First-principles data

When interfacial Ag in the Mo(110)/Ta-TaN(0001) coincidence interface (Ta-terminated TaN, WC structure type) (one solute atom per 1.05 nm², matched at 15:14 surface cells, rotated by 0.4°, TaN strained by 1.4% and -0.7%) is calculated with PBEsol (remark: the same calculation in r2SCAN missed its lab check; an idealized interface, with no sites tried inside the TaN), the Rice-Wang change in the work of separation per solute atom (negative if embrittling) (solute on the Mo fracture surface) is -1.20 eV. We ran PBEsol on HSE06 geometries on the (S_P + V_P) complex in cubic InP [F-43m] (charge +1, spin 1/2, about C1 symmetry, nucleus: P with 4 In at 2.54 to 2.56 Å, 2.56 Å from the atom with the most spin) (remark: this charge is never the stable one; the isotropic part lacks core polarization; in a test radical the isotropic part was over 25% off the all-electron value) and found that its isotropic ³¹P hyperfine coupling a is 123 MHz and its axial ³¹P hyperfine coupling b (A∥ = a + 2b) is 21.8 MHz.